Calculations on the initial uptake of (2,4-dimethylpentadienyl)(ethylcyclopentadienyl)ruthenium with no inhibitor on bare Ru(0001) surface relative to amorphous TiO₂ with 4.1 OH nm⁻² (precursor gas at 10 Pa) with transition-state theory on rev-vdW-DF2//r²SCAN+rVV10 (no better than guessing on published processes) (remark: this method missed its lab check on sticking probabilities; first steps on ideal surfaces, not a film's selectivity; one patch of a glass that a learned potential made; the limits are for a further step that takes 1 s or no time; this approach missed its lab check on selectivity; uptake on Ru(0001) may be too high; uptake on TiO2 may be too low) yield a lower limit of log10 of the uptake-rate ratio Ru(0001)/TiO₂ at 150 °C of 2.2 and an upper estimate of log10 of the uptake rate on Ru(0001) relative to TiO₂ at 150 °C of 6.8.

Calculations on Al₃Hf₂ (Fdd2, No. 43) (r2SCAN-optimized geometry with lattice parameters c < a < b) with PBEsol + Boltzmann transport with a constant mean free path (remark: not checked against measurements) yield a transverse orbital magnetoresistance Δρ/ρ at Bλ = 100 T nm (averaged over three axes) of 1.7 %, a transverse orbital magnetoresistance Δρ/ρ at Bλ = 1000 T nm (averaged over three axes) of 44 %, an orbital magnetoresistance with field parallel to current (average of three axes, B times mean free path = 100 T nm) of 0.59 % and an orbital magnetoresistance with field parallel to current (average of three axes, B times mean free path = 1000 T nm) of 16 %.

With HISS, we obtain for Mo on Zr's site in monoclinic ZrO2 (P21/c) (net spin 2 μB at charge 0 and 3 μB at charge -1) a configuration coordinate displacement ΔQ for the 0/-1 transition of 2.93 amu^½ Å and a maximum displacement of any atom between the q = 0 and q = -1 geometries of 0.33 angstrom.

With RPBE-D3//r²SCAN+rVV10, we obtain for RuO₄ on the silanol-free α-quartz SiO₂(0001) surface terminated by Si–O–Si bridges (adsorbed without dissociation, 0.70/nm²) (remark: not checked against measurements) an adsorption energy, negative when adsorption is favourable of -0.36 eV.

Calculations on the SiICH₂CHCH₂* → CH₂CHCH₂* + SiI* step on the Si-terminated IrSi(011) surface, indexed with b < a < c with harmonic transition-state theory on r²SCAN+rVV10//rev-vdW-DF2 (remark: the same calculation in rev-vdW-DF2 missed its lab check on barriers) yield a log₁₀ of the forward rate constant kf (s⁻¹) at 200 °C of 0.3, a log₁₀ of the forward rate constant kf (s⁻¹) at 300 °C of 2.6 and a log₁₀ of the forward rate constant kf (s⁻¹) at 400 °C of 4.3.

With r²SCAN+rVV10, we obtain for benzotriazole adsorbed on bare Ru(0001) (adsorbed without dissociation, 0.99/nm²) a sum of the net atomic Bader charges over the adsorbate of -0.94 e and a ΔΦ_ads of -1.21 eV.

Calculations on the reaction BuCCH → C6H9* + H* (by C-H scission; BuCCH = 1-hexyne) on amorphous HfO2 with 6.7 OH per nm² (1.19 nm² cell, gas at 10 Pa) with transition-state theory on r²SCAN+rVV10 (remark: this method missed its lab check on sticking probabilities; one patch of a glass that a learned potential made; with estimated vibrations) yield a lg(A/s⁻¹) for the forward reaction of the adsorbed reactant, T = 250 °C of 9.8 and a log10 of the surface reaction rate constant relative to the adsorbed state, k in s⁻¹, T = 250 °C of 0.6.

Calculations on H₃O⁺-mediated hydrolytic cleavage of the Si–Si bond in the silicon model cluster Si(SiH₃)F₂-SiH₃ in aqueous acid (1 M etchant, +3 explicit H2O, direct reaction, no adduct formed) with ωB97M-V/SMD//B3LYP-D4 (remark: this method missed its lab check; probably too high, as the hydronium must stay beside the bond) yield a gas-phase electronic contribution to the activation free energy at 25 °C of 149.0 kJ mol⁻¹, an implicit solvation term in ΔG‡ (25 °C) of -53.9 kJ mol⁻¹, a zero-point energy contribution to the Gibbs free energy of activation at 25 °C of 2.5 kJ mol⁻¹, a thermal enthalpy contribution to the Gibbs free energy of activation at 25 °C of -3.1 kJ mol⁻¹ and a contribution of the entropy of activation to ΔG‡ at 25 °C (−TΔS‡) of 55.8 kJ mol⁻¹.